Computed values

formula  symmetry  case  method  remark  result
Lu2Ru2O7  Fd-3m  Mo substituting for Ru, 1 in 8  r²SCAN  -  mean density of states in a window of roughly ±0.4 eV centred on EF 0.220 states/eV per atom; electron spin polarization in an energy window around EF -89.92 %; total magnetization of the cell 14 Bohr magnetons; maximum site-projected spin moment 1.301 Bohr magnetons
YCo3  C2/m  neutral N interstitial, 36-atom cell  GGA-PBEsol  -  mean density of states in a window of roughly ±0.4 eV centred on EF 1.291 states/eV per atom; electron spin polarization in an energy window around EF -49.72 %; total magnetization of the cell 27.41 Bohr magnetons; maximum site-projected spin moment 1.460 Bohr magnetons
orthorhombic Ba2Au3Ga4Ge  #21  Si_Ga center (site 2 of 3), substituted fraction x = 1/12  HSE12s  -  mean density of states in a window of roughly ±0.4 eV centred on EF 0.415 states/eV per atom
monoclinic Ti2Ni3  #12  -  optB86b-vdW  -  mean density of states in a window of roughly ±0.4 eV centred on EF 0.913 states/eV per atom
monoclinic Ca3Mg2Ga4  #12  neutral V_Ca center (11-fold site), 27-atom host supercell  HSE  -  mean density of states in a window of roughly ±0.4 eV centred on EF 0.354 states/eV per atom
monoclinic MgTi5Ni6  #12  Ag_Ti center (site 2 of 3), substituted fraction x = 1/10  optB86b-vdW  -  mean density of states in a window of roughly ±0.4 eV centred on EF 0.934 states/eV per atom
monoclinic Ti7C2N5  #12  P_N center (site 2 of 3), doped with 10% phosphorus  GGA-PBEsol  -  mean density of states in a window of roughly ±0.4 eV centred on EF 0.375 states/eV per atom
YbAu4  C2/m  -  MS-B86bl  -  mean density of states in a window of roughly ±0.4 eV centred on EF 0.307 states/eV per atom
IrGa4Al  I4/mcm  Li substituting for Ga, 1 in 16  r2SCAN+D3(BJ)-ATM  -  mean density of states in a window of roughly ±0.4 eV centred on EF 0.332 states/eV per atom
hexagonal Zr5CuSb3  #193  Fe_Cu center, substituted fraction x = 1/4  HSE  -  mean density of states in a window of roughly ±0.4 eV centred on EF 0.476 states/eV per atom
rhombohedral Sr3ZnN  #166  Mg_Zn center, substituted fraction x = 1/7  SG4  -  mean density of states in a window of roughly ±0.4 eV centred on EF 0.774 states/eV per atom
monoclinic MnAl5  #11  Sn_Al center (site 4 of 4), substituted fraction x = 1/30  GGA-PBEsol  -  mean density of states in a window of roughly ±0.4 eV centred on EF 0.517 states/eV per atom
trigonal HfTa2Nb3C6  #156  -  HSE  -  mean density of states in a window of roughly ±0.4 eV centred on EF 0.273 states/eV per atom
tetragonal TiNiGe  #129  neutral Ti_Ni center, 24-atom host supercell  r2SCAN-L  -  mean density of states in a window of roughly ±0.4 eV centred on EF 0.646 states/eV per atom
tetragonal UFe2P2  #139  -  PBEsol+SOC  -  mean density of states in a window of roughly ±0.4 eV centred on EF 1.316 states/eV per atom; maximum site-projected spin moment 0.095 Bohr magnetons; maximum absolute m_orb over all atomic sites 0.145 Bohr magnetons
hexagonal Pd7B3  #186  P_B center, substituted fraction x = 1/12  HSE  -  mean density of states in a window of roughly ±0.4 eV centred on EF 0.257 states/eV per atom
orthorhombic CoNiInSb  #51  neutral B_i center, 32-atom host supercell  HSE  -  mean density of states in a window of roughly ±0.4 eV centred on EF 0.321 states/eV per atom; electron spin polarization in an energy window around EF 2.28 %; maximum site-projected spin moment 1.674 Bohr magnetons
tetragonal Ba2MgZn3Si4  #115  Pb_Si center (site 1 of 3), doped with 5% lead  r²SCAN  doubtful  mean density of states in a window of roughly ±0.4 eV centred on EF 0.198 states/eV per atom
cubic YbPt3  #221  -  LDA (VWN)  -  mean density of states in a window of roughly ±0.4 eV centred on EF 4.165 states/eV per atom
tetragonal Zr3Au2In  #123  neutral V_Zr center (next to 4 Au, 4 In and 4 Zr), 24-atom host supercell  r²SCAN  -  mean density of states in a window of roughly ±0.4 eV centred on EF 0.906 states/eV per atom
rhombohedral BaSrPtGe  #160  -  GGA-PBEsol  -  mean density of states in a window of roughly ±0.4 eV centred on EF 0.773 states/eV per atom
tetragonal Mg2YSi2  #123  neutral V_Y center, 30-atom host supercell  DFT-LDA  -  mean density of states in a window of roughly ±0.4 eV centred on EF 0.318 states/eV per atom
monoclinic ordered Sn0.25Ge0.625Si0.125  #6  -  GGA-PBEsol  -  mean density of states in a window of roughly ±0.4 eV centred on EF 0.085 states/eV per atom
Ca2La4As3N2  I4/mmm  neutral N vacancy, 33-atom cell  HISS  -  mean density of states in a window of roughly ±0.4 eV centred on EF 0.268 states/eV per atom